First-principles data

When an isolated sheet of Hg2SiO4 [#70] (1L) is calculated with PBE+D3(BJ) (remark: doubtful), the cleaving energy is 0.7 J/m2.